Task: estimate the r2SCAN + T-matrix and Boltzmann transport result for a Mn-on-C substitution in 3C-silicon carbide (F-43m) (charge state +1, 2 unpaired electrons, off-site Mn resembling a vacancy-interstitial pair, free-carrier scattering neglected, defect concentration 1 × 10²⁰ cm⁻³) (remark: this method missed its lab check on dopants that give free carriers; the defect's scattering is probably a little low; leaves out scattering by the defect's spin or reorientation; may not be converged in the phonon mesh).
Answer: κ_lat at 300 K with boundary scattering (L = 20 nm) 26.3 W/mK, κ_lat at 300 K with boundary scattering (L = 100 nm) 50.6 W/mK and κ_lat at 300 K with boundary scattering (L = 1000 nm) 80.8 W/mK